First-principles data

## β-AuTi3, Li_Au center, 1/8 substitution
PBEsol results
substitution energy: 3.03 eV